First-principles data

GGA-PBEsol gives MgZnGaAl$_3$O$_8$ (#160) (biaxial ε$_∥$ = -0.8%, (0001) plane) a unit cell dimension a of 5.707 Å, a c of 14.32 Å, a theoretical density of 4.543 g/cc, an average nearest-neighbor distance of 1.923 Å, a minimum distance from O to its nearest neighbors of 1.909 Å and a maximum first-shell O–neighbour separation r$_{max}$ of 1.986 Å.
GGA-PBEsol predicts that a 2D sheet of BiSbSeTe$_2$ (uniaxially strained by +3% along a shortest lattice vector) has a unit cell dimension a of 4.335 Å, a b-axis lattice constant of 7.253 Å, an average nearest-neighbor distance of 2.978 Å, an out-of-plane distance between the outermost atoms of 7.046 Å, a minimum distance from Bi to its nearest neighbors of 3.027 Å and a maximum first-shell Bi–neighbour separation r$_{max}$ of 3.054 Å.
GGA-PBE gives Sr$_4$Cd$_4$Pb$_3$Te$_3$ (#8) (biaxial ε$_∥$ = -3%, (001) plane) a unit cell dimension a of 16.88 Å, a b-axis lattice constant of 4.376 Å, a c of 14.51 Å, a theoretical density of 6.463 g/cc, an average nearest-neighbor distance of 3.092 Å and a minimum distance from Pb to its nearest neighbors of 2.922 Å.
GGA-PBEsol predicts that MnFe$_2$Ga (#139) (biaxial ε$_∥$ = +2.25%, (001) plane) has a unit cell dimension a of 3.971 Å, a c of 5.732 Å, a theoretical density of 8.691 g/cc, an average nearest-neighbor distance of 2.449 Å, a minimum distance from Fe to its nearest neighbors of 2.449 Å and a maximum first-shell Fe–neighbour separation r$_{max}$ of 2.449 Å.